Simulation summary

PBEsol+DMFT run on Hf₂ScMn₃Ge₃ in Amm2, orthorhombic finished: maximum long-time d-shell magnetic moment in the paramagnetic phase = 2.653 μ_B, instantaneous d-shell moment (maximum over sites) = 3.077 μ_B
TPSS run on Sn5S2Te3 in Cm (remark: doubtful: the gap is so narrow that the bands may be inverted) finished: reciprocal of the direction-averaged inverse hole effective mass = 0.118 m_0
AM05+SOC run on W₂VMo in Fm-3m, cubic, same cell size and shape as Nb₂VMo finished: N(E) within ~0.2 eV of EF = 0.458 states/eV per atom
PET-OMat-S (machine-learned potential) run on potassium hexafluoroarsenate (KAsF₆) in R-3, rhombohedral, uniaxial strain ε = +3% along [0001] finished: strain energy Es = 1.014 meV atom⁻¹, stress along the uniaxial loading direction (positive for tension) = 0.659 GPa